First-principles data

| Crystal | Space group | System | Theory | Remark | Result | experimental value |
|---|---|---|---|---|---|---|
| IrBa₂O₆ | Fm3̄m | - | r²SCAN | - | volume 15 Å³ per atom | - |
| Co₂WNb₂Ti | I4mm | - | HSEsol | - | density of states within about 0.4 eV of the Fermi level 0.712 states/eV per atom | - |
| In₃Pt₂RhMg₃ | P31m | neutral In on the Pt site (InPt), 54-atom cell | HSE12s | - | density of states within about 0.4 eV of the Fermi level 0.330 states/eV per atom | - |
| wurtz-stannite Cu₂MgSiS₄ | - | - | HSE | - | energy of formation -0.8 eV per atom | - |
| UCo | I213 | (110) surface, 8.8 Å film | PBEsol+SOC | doubtful | net moment 0.2 μB per atom | - |
| HfLi₂Na₂O₄ | C2/m | (001)-oriented surface, 6.1 Å film | vdW-DF2 | - | ionization potential 4.5 eV | - |
| Y2RhGa3 | P63/mmc | (10-10) surface, 14.2 Å film | HSE | - | work function 3.1 eV | - |
| Ga₅N₂P₃ | Imm2 | - | MACE-MPA-0 (machine-learned potential) | - | lowest optical phonon at the zone centre (negative if imaginary) 76.78 cm⁻¹ | - |
| pentaniobium trisilicide (Nb₅Si₃) | Fmmm | Cr substitutional on Nb (CrNb) (4-fold site), 1 in 20 | r²SCAN | - | density of states within about 0.4 eV of the Fermi level 0.387 states/eV per atom; spin polarisation near the Fermi level 8.95 %; net spin moment of the cell 1.874 μB; largest spin moment on one atom 2.372 μB | - |
| Ta2Nb5 | I4/mmm | (110) surface, 4.6 Å film | HSE | - | density of states within about 0.2 eV of the Fermi level 1.135 states/eV per atom | - |
| VZrS₄ | Pc | (010)-oriented surface, 18.1 Å film | GGA-PBEsol | - | calculated band gap 0.0 eV | - |
| CoInSb | F4̄3m | neutral In interstitial (Inᵢ), 24-atom cell, from the pure elements | LDA | doubtful: it includes the strain energy of another functional's geometry | defect formation energy 2.0 eV | - |
| Ta₄ZrC₅ | I4/mmm | neutral Zr vacancy defect (VZr), 50-atom cell, from the pure elements | r2SCAN-L | doubtful: it includes the strain energy of another functional's geometry | defect formation energy 5.1 eV | - |
| zincblende boron nitride | - | Sn substitutional on B (SnB), 1 in 27 | r²SCAN | - | calculated widest gap near the Fermi level 4.681 eV; calculated gap between filled and empty levels 0.000 eV | undoped BN (zincblende, F-43m): band gap 6.2 eV (298 K) |
| nickel aluminate (NiAl₂O₄) | I4₁/amd | Be substitutional on Ni (BeNi), 1 in 4 | GGA-PBEsol | - | density of states within about 0.4 eV of the Fermi level 0.321 states/eV per atom; spin polarisation near the Fermi level -99.96 %; net spin moment of the cell 6 μB; largest spin moment on one atom 1.550 μB | - |
| Cu₅Ni | P3̄m1 | (101̄0)-oriented surface, 8.7 Å film | HSE | - | net moment 0.1 μB per atom | - |